{"formula": "pre-reactive complex for the protonolysis reaction ZrCl4 + PH3 → Zr(PH2)Cl3 + HCl in the gas phase", "case": "multiplicity = 1", "xc": "ωB97X-D3(BJ)", "length of the Zr–Cl bond that is cleaved in the reaction [Å]": 2.35, "MBO of the Zr–Cl bond that breaks in the reaction": 1.05, "length of the H–P bond that is cleaved in the reaction [Å]": 1.41, "MBO of the H–P bond that breaks in the reaction": 0.95, "separation of the zirconium and phosphorus atoms between which the reaction forms a bond [Å]": 2.80, "MBO(Zr–P) for the bond formed during the reaction": 0.45}
{"formula": "pre-reactive complex for the protonolysis reaction Zr(CH3O)3Cl + CH3OH → Zr(CH3O)4 + HCl in the gas phase", "case": "multiplicity = 1", "xc": "ωB97X-D3(BJ)", "length of the Zr–Cl bond that is cleaved in the reaction [Å]": 2.45, "MBO of the Zr–Cl bond that breaks in the reaction": 0.79, "length of the H–O bond that is cleaved in the reaction [Å]": 0.97, "MBO of the H–O bond that breaks in the reaction": 0.94, "separation of the zirconium and oxygen atoms between which the reaction forms a bond [Å]": 2.35, "MBO(Zr–O) for the bond formed during the reaction": 0.27}
{"formula": "product complex (PC) for the ligand exchange Zr(CH3)Cl3(g) + Al(CH3)3(g) → Zr(CH3)2Cl2(g) + Al(CH3)2Cl(g)", "case": "multiplicity = 1", "xc": "ωB97X-D3(BJ)", "length of the Zr–Cl bond that is cleaved in the reaction [Å]": 2.64, "MBO of the Zr–Cl bond that breaks in the reaction": 0.49, "length of the Al–C bond that is cleaved in the reaction [Å]": 2.03, "MBO of the Al–C bond that breaks in the reaction": 0.78, "separation of the zirconium and carbon atoms between which the reaction forms a bond [Å]": 2.56, "MBO(Zr–C) for the bond formed during the reaction": 0.40}